formula & system & functional & remark & result \\
\hline
one F guest atom on free-standing monolayer 1H-MoS$_2$ with a top-and-bottom pair of V_S (closest possible) & position: landing site & r2SCAN+rVV10 & - & distance from the sheet's mid-plane 1.32 Å; Bader charge of F -0.70 e; magnetic moment in the PAW sphere of F 0.00 μB; shortest distance from the guest F to the sheet's Mo 2.17 Å; largest displacement of an atom of the sheet 0.16 Å; net spin moment 1 μB \\
one Ne atom on free-standing pristine monolayer InSe & noncovalently adsorbed & r2SCAN+rVV10 & - & distance from the sheet's mid-plane 5.45 Å; Bader charge of Ne -0.01 e; shortest distance from the guest Ne to the sheet's Se 3.60 Å; shortest distance from the guest Ne to the sheet's In 4.06 Å; largest displacement of an atom of the sheet 0.01 Å; net spin moment 0.00 μB \\
single Cs atom on free-standing monolayer 1H-MoSe$_2$ with a V_MoSe6 vacancy complex (one Mo and its six Se neighbours missing) & at the energy maximum along the penetration reaction coordinate & r2SCAN+rVV10 & - & distance from the sheet's mid-plane 0.75 Å; Bader charge of Cs 0.66 e; Hirshfeld moment of Cs 0.04 μB; net spin moment 1 μB; shortest Cs-Mo distance 3.41 Å; shortest Cs-Se distance 3.52 Å \\
Pb adatom on a free-standing 1T-PtSe$_2$ monolayer with a nearest-neighbour Se divacancy across the layer, one vacancy in the top and one in the bottom face & where the atom settles on the sheet & r2SCAN+rVV10 & this method missed its lab check & distance from the sheet's mid-plane 1.98 Å \\
isolated Cr atom on suspended defect-free single-layer 2H-MoS$_2$, strained 4% biaxially in tension & at the energy maximum along the penetration reaction coordinate & r2SCAN+rVV10 & - & distance from the sheet's mid-plane 1.08 Å; Bader charge of Cr 1.05 e; Hirshfeld moment of Cr 2.62 μB; net spin moment 2 μB; shortest Cr-S distance 2.20 Å; shortest Cr-Mo distance 2.36 Å \\
single Fe atom on free-standing monolayer 1H-MoSe$_2$ with a V_MoSe6 vacancy complex (one Mo and its six Se neighbours missing) & where the atom settles on the sheet & r2SCAN+rVV10 & this method missed its lab check & distance from the sheet's mid-plane 0.38 Å \\
single Sr atom on free-standing monolayer 1H-MoSe$_2$ with a V_MoSe6 vacancy complex (one Mo and its six Se neighbours missing) & at the energy maximum along the penetration reaction coordinate & r2SCAN+rVV10 & - & distance from the sheet's mid-plane 0.00 Å; Bader charge of Sr 1.41 e; Hirshfeld moment of Sr 0.00 μB; net spin moment 0.0 μB; shortest Sr-Mo distance 3.31 Å; deformation energy of the sheet 0.79 eV \\
one Si atom on free-standing monolayer h-BN with a divacancy & activated complex for permeation & r2SCAN+rVV10 & - & distance from the sheet's mid-plane 0.64 Å; Bader charge of Si 1.58 e; magnetic moment in the PAW sphere of Si 0.00 μB; shortest distance from the guest Si to the sheet's N 1.74 Å; shortest distance from the guest Si to the sheet's B 2.11 Å; largest displacement of an atom of the sheet 0.60 Å \\
one Pt atom on free-standing monolayer 1H-MoS2 with two S vacancies, one in each face and as close as they can be, at 2% biaxial tension & at the transition state for passing through & r2SCAN+rVV10 & the top is a crossing of two electronic states & distance from the sheet's mid-plane 0.41 Å; Bader charge of Pt -0.80 e; shortest Pt-Mo distance 2.34 Å; deformation energy of the sheet 2.91 eV \\
one O guest atom on free-standing monolayer 1H-MoS$_2$ with a top-and-bottom pair of V_S (closest possible) & position: landing site & r2SCAN+rVV10 & - & distance from the sheet's mid-plane 1.15 Å; Bader charge of O -1.05 e; magnetic moment in the PAW sphere of O 0.00 μB; shortest distance from the guest O to the sheet's Mo 2.05 Å; largest displacement of an atom of the sheet 0.05 Å; net spin moment 0.00 μB \\
one Ca atom on defect-free freestanding single-layer 1H-MoSe$_2$ & at the energy maximum along the penetration reaction coordinate & r2SCAN+rVV10 & - & distance from the sheet's mid-plane 0.78 Å; Bader charge of Ca 1.25 e; Hirshfeld moment of Ca 0.00 μB; net spin moment 0.0 μB; shortest Ca-Se distance 2.48 Å; shortest Ca-Mo distance 2.56 Å \\
one Ne atom on free-standing graphene with a divacancy whose 4 rim atoms are replaced by N & activated complex for permeation & r2SCAN+rVV10 & - & distance from the sheet's mid-plane 0.00 Å; lateral distance from the defect's centre 0.00 Å; Bader charge of Ne -0.04 e; shortest distance from the guest Ne to the sheet's N 2.12 Å; widening of the opening (mean in-plane move of the nearest atoms away from the guest) 0.11 Å; largest displacement of an atom of the sheet 0.49 Å \\
single Ta atom on freestanding 1H-MoSe$_2$ monolayer with two adjacent Se column vacancies (four Se atoms missing) & in its most strongly bound position & r2SCAN+rVV10 & at its deepest site the atom has taken the place of one Mo, which it pushed off & distance from the sheet's mid-plane 0.14 Å; Bader charge of Ta 1.31 e; Hirshfeld moment of Ta 0.11 μB; net spin moment 1 μB; shortest Ta-Se distance 2.51 Å; shortest Ta-Mo distance 2.54 Å \\
single Hf atom on freestanding 1H-phase NbS$_2$ monolayer with two S vacancies on opposite faces at nearest sites & at the energy maximum along the penetration reaction coordinate & rev-vdW-DF2 & - & distance from the sheet's mid-plane 1.48 Å; Bader charge of Hf 1.21 e; Hirshfeld moment of Hf 0.00 μB; net spin moment 0.0 μB; shortest Hf-S distance 2.42 Å; shortest Hf-Nb distance 2.93 Å \\
one Nb atom on free-standing pristine monolayer 1T-ZrS2 & at the transition state for passing through & r2SCAN+rVV10 & - & distance from the sheet's mid-plane 0.02 Å; Hirshfeld moment of Nb 0.01 μB \\